Computed values

With PBEsol, we obtain for the band of the antisymmetric C-H stretch of CH2 bonded to C and N (2 modes per cell) at the reacting site after the step O-H* + SiMe3(NEt2) → O-SiMe2(NEt2)* + CH4 on amorphous SiO2 with 4.1 OH per nm² (1.5 nm² cell) (remark: not checked against measurements; one small patch, and a learned potential made the glass; the product may have lower forms) an infrared intensity per cell for polarization perpendicular to the surface of 3.1 km/mol.